| formula | case | theory | remark | result |
|---|---|---|---|---|
| In-Ga-O in the amorphous phase (In:Ga at. ratio 3:1) | In atom (neighbours O at 2.07, 2.09, 2.27 and 2.31 Å; H at 1.80 Å; nearest metal In at 3.09 Å; 1.8 Å from the defect) at interstitial H (charge -1; as H on metal; nearest metals In at 1.8 Å, In at 2.0 Å, Ga at 2.9 Å, In at 3.1 Å and In at 3.3 Å) | LAK on r²SCAN geometries | such values missed their lab check, which had only other elements; a learned potential made the glass; usually not the lowest form at this charge | ¹¹⁵In nuclear quadrupole coupling constant (C_Q) -274 MHz; EFG asymmetry parameter η 0.71 |
| low-density amorphous InGaZnO4 (5.24 g/cm³) with an O vacancy | EF at the CBM, referenced to ½O2 | HISS | a learned potential made the glass; not checked against measurements | standard deviation of the formation energy over sites, charge state +2 0.78 eV |